Computed values

Crystal, Case, Method, Remark, Transition-state energy referenced to the vapour-phase reactant [eV]
HCHO(ads) → CH2(ads) + O(ads) on Me-amd-precovered (3.1 nm⁻²) Ru(0001), "1.59 nm² cell, Me-amd: N,N'-dimethylacetamidinate", optB88-vdW//rev-vdW-DF2, the same calculation in rev-vdW-DF2 missed its lab check on clean surfaces' barriers; any barrier to entering the layer is left out, -0.30